Computed values

## Zr2RhNiCu2In2 (P-4m2, no. 115), neutral rhodium vacancy defect (VRh), 32-atom simulation cell
BEEF-vdW results
near-Fermi-level density of states (DOS, window half-width ≈ 0.4 eV): 0.577 states/eV per atom

## ZrPS (C2/m, no. 12)
LDA results
near-Fermi-level density of states (DOS, window half-width ≈ 0.4 eV): 0.195 states/eV per atom

## TaMoS4 (P-6m2, no. 187)
SCAN results
near-Fermi-level density of states (DOS, window half-width ≈ 0.4 eV): 0.336 states/eV per atom

## Ta3W3Mo (Cm), Nb substituting for W (site 1 of 3), 1 in 12
PBEsol results
near-Fermi-level density of states (DOS, window half-width ≈ 0.4 eV): 0.668 states/eV per atom

## Pd13Te3 (Fd-3m, no. 227), nickel-on-palladium substitution (NiPd) (next to 1 Te), sublattice concentration 1/26
HSE06 results
near-Fermi-level density of states (DOS, window half-width ≈ 0.4 eV): 0.430 states/eV per atom

## V5RuSi2 (P-4m2, no. 115), aluminum-on-silicon substitution (Al_Si), sublattice concentration 1/8
r²SCAN results
near-Fermi-level density of states (DOS, window half-width ≈ 0.4 eV): 0.577 states/eV per atom

## Co11Pb4Si (Pm-3m, no. 221)
r²SCAN results
near-Fermi-level density of states (DOS, window half-width ≈ 0.4 eV): 0.573 states/eV per atom
spin polarisation of the electronic states near the Fermi level: -42.55 %
largest atomic spin magnetic moment: 2.042 Bohr magnetons

## LaTa6Sn6 (P6/mmm, no. 191)
r2SCAN+SOC results
near-Fermi-level density of states (DOS, window half-width ≈ 0.4 eV): 0.337 states/eV per atom